Calculated properties

With DD-PBE0 on r2SCAN geometries, we obtain for an extra Ru atom in amorphous HfAl2O5 (mean over cells' lowest sites) (remark: not checked against measurements; a learned potential made the glass) a (+4/+3) level relative to the valence band maximum of 1.94 eV, a (+3/+2) level relative to the valence band maximum of 2.73 eV, a (+2/0) level relative to the valence band maximum of 4.50 eV and an acceptor ionization energy (0/-1) of 5.04 eV.
Calculations on substitutional Sc solute on the Co site at the core of a basal-slip ⟨a⟩ edge dislocation in hexagonal cobalt metal (No. 194) (b = 1/3⟨11-20⟩, line direction ⟨1-100⟩, slip plane (0001), one defect per 8.7 Å of dislocation line) with r2SCAN on RPBE geometries (remark: this method missed its lab check in other metals; this method wrongly puts fcc cobalt below hcp) yield an E_b to the dislocation, positive if attractive of 0.68 eV.